When BaYZn2Ge2 [P-3m1, #164] is calculated with rSCAN, the density of states within about 0.2 eV of the Fermi level is 0.560 states/eV per atom. When MnPt2 [Immm] is calculated with OFR2 (remark: not the ground state), the density of states within about 0.2 eV of the Fermi level is 1.044 states/eV per atom, the mean Fermi velocity is 3.631 10⁵ m/s, the spin polarisation near the Fermi level is 41.58 % and the largest spin moment on one atom is 3.619 μB. We ran LDA on C54 TiGe2 ((100)-plane biaxial strain: -1%) and found that its density of states within about 0.2 eV of the Fermi level is 0.335 states/eV per atom, its energy relative to the unstrained cell is 3.222 meV/atom and its mean in-plane stress, positive in tension is -3.427 GPa. We ran PBEsol on CaLaNi2Si4 [Amm2, #38] ((100)-plane biaxial strain: +2%) and found that its density of states within about 0.2 eV of the Fermi level is 0.430 states/eV per atom, its energy relative to the unstrained cell is 8.036 meV/atom and its mean in-plane stress, positive in tension is 3.701 GPa. We ran LDA on ordered Ta0.5Nb0.5W [F-43m, #216] (at the lattice parameters of TaW2Mo) and found that its density of states within about 0.2 eV of the Fermi level is 0.590 states/eV per atom. We ran PBEsol+SOC on BaFe2Sb2 [I4/mmm] (remark: not the ground state) and found that its density of states within about 0.2 eV of the Fermi level is 1.231 states/eV per atom, its largest spin moment on one atom is 2.138 μB and its largest orbital moment on one atom, in size is 0.095 μB. We ran HSE06 on Mg3GaN [Pm-3m, #221] and found that its density of states within about 0.2 eV of the Fermi level is 0.224 states/eV per atom. When MgPtAs [F-43m, #216] is calculated with HSE03+SOC, the density of states within about 0.2 eV of the Fermi level is 0.370 states/eV per atom, the mean Fermi velocity is 7.634 10⁵ m/s, the shear modulus (Hill average) is 26.69 GPa, the Young's modulus (Hill average) is 74.10 GPa, the elastic constant C11 is 140.4 GPa and the elastic constant C12 is 95.26 GPa. We ran HSE06 on TiZr3 [Pm-3m] and found that its density of states within about 0.2 eV of the Fermi level is 1.194 states/eV per atom and its mean Fermi velocity is 4.605 10⁵ m/s. When TaAl [P213, #198] is calculated with r2SCAN, the density of states within about 0.2 eV of the Fermi level is 0.750 states/eV per atom. When Be2Ta [P6/mmm, #191] (at the lattice parameters of Be2Zr) is calculated with LDA, the density of states within about 0.2 eV of the Fermi level is 0.389 states/eV per atom and the mean Fermi velocity is 4.919 10⁵ m/s. We ran HSE06 on Nb2Pd [I4/mcm] (-2.4% biaxial strain in the (001) plane, other dimensions held) and found that its density of states within about 0.2 eV of the Fermi level is 0.854 states/eV per atom, its energy relative to the unstrained cell is 31.39 meV/atom and its mean in-plane stress, positive in tension is -12.81 GPa. We ran LDA on AgSn2Te3 [Immm] and found that its density of states within about 0.2 eV of the Fermi level is 0.365 states/eV per atom, its shear modulus (Hill average) is 24.61 GPa, its Young's modulus (Hill average) is 64.81 GPa, its Poisson's ratio (Hill average) is 0.317, its longitudinal speed of sound in a polycrystal is 3.542 km/s and its transverse speed of sound in a polycrystal is 1.834 km/s. We ran HSE06 on MgLaNi2Bi2 [P-3m1, #164] and found that its density of states within about 0.2 eV of the Fermi level is 0.392 states/eV per atom. We ran rev-vdW-DF2 on PdCl4 [I41md, #109] and found that its density of states within about 0.2 eV of the Fermi level is 0.983 states/eV per atom. We ran r2SCAN on Ca2CuSi [Fm-3m, #225] (at the lattice parameters of Ca2AgSi) and found that its density of states within about 0.2 eV of the Fermi level is 0.428 states/eV per atom, its mean Fermi velocity is 5.317 10⁵ m/s, its Drude plasma energy (mean over directions) is 4.159 eV and its resistivity times mean free path, ρλ (mean over directions) is 16.52 10⁻¹⁶ Ω m². When Fe2P-type Pd2Ge is calculated with HISS, the density of states within about 0.2 eV of the Fermi level is 0.178 states/eV per atom. When CrB2 [R-3m] (on the lattice of MoB2) is calculated with r²SCAN-L, the density of states within about 0.2 eV of the Fermi level is 0.558 states/eV per atom. When Li3Tl [Fm-3m, #225] ((111)-plane biaxial strain: +0.5%) is calculated with PBEsol, the density of states within about 0.2 eV of the Fermi level is 0.385 states/eV per atom, the mean Fermi velocity is 8.553 10⁵ m/s, the energy relative to the unstrained cell is 0.184 meV/atom and the mean in-plane stress, positive in tension is 0.315 GPa. When Zn3Sn [R-3m, #166] is calculated with PBEsol, the density of states within about 0.2 eV of the Fermi level is 0.305 states/eV per atom, the mean Fermi velocity is 11.19 10⁵ m/s, the shear modulus (Hill average) is 17.87 GPa, the Young's modulus (Hill average) is 49.13 GPa, the elastic constant C11 is 78.86 GPa and the elastic constant C12 is 56.28 GPa. We ran r2SCAN on ScPdAuSn [F-43m, #216] and found that its density of states within about 0.2 eV of the Fermi level is 0.380 states/eV per atom, its mean Fermi velocity is 6.778 10⁵ m/s, its Drude plasma energy (mean over directions) is 5.126 eV and its resistivity times mean free path, ρλ (mean over directions) is 13.38 10⁻¹⁶ Ω m². When ordered AlP0.5Sb0.5 [C2/m, #12] (at the lattice parameters of Ga2PSb) is calculated with LDA, the density of states within about 0.2 eV of the Fermi level is 0.375 states/eV per atom and the mean Fermi velocity is 8.675 10⁵ m/s. When W8NbMo [P-1] (-4.5% biaxial strain in the (001) plane, other dimensions held) is calculated with AM05 (remark: doubtful), the density of states within about 0.2 eV of the Fermi level is 0.443 states/eV per atom. When TaW3Mo2 [Cmm2] is calculated with SOGGA, the density of states within about 0.2 eV of the Fermi level is 0.434 states/eV per atom.